Within r2SCAN meta-GGA, MnCo2Zn [Fm-3m] is found to have a density of states within about 0.2 eV of the Fermi energy of 0.997 states/eV per atom, an average electron speed at the Fermi level of 2.633 10⁵ m/s, a spin polarisation in the vicinity of the Fermi level of -51.87 %, a shear modulus (VRH average) of 73.02 GPa, a polycrystalline Young's modulus (Hill) of 185.5 GPa and an elastic stiffness coefficient c11 of 172.4 GPa.
tetragonal Pt5ZnP [P4/mmm, No. 123] (P = 2.5 GPa) was studied in DFT (PBEsol), where its density of states within about 0.2 eV of the Fermi energy equals 0.446 states/eV per atom.
tetragonal La5Ag4Cd [P4/mmm, No. 123] ((001)-plane biaxial strain: +2%, cell clamped out of plane) was studied in DFT (PBEsol), where its density of states within about 0.2 eV of the Fermi energy equals 1.133 states/eV per atom and its avg. in-plane stress (+ = tension) equals 2.132 GPa.
monoclinic RuNi2Cu5 [C2/m, No. 12] was studied in r2SCAN meta-GGA (remark: doubtful: the cells may be in different spin or electronic states, so their differences needn't come from the stated change), where its density of states within about 0.2 eV of the Fermi energy equals 0.607 states/eV per atom.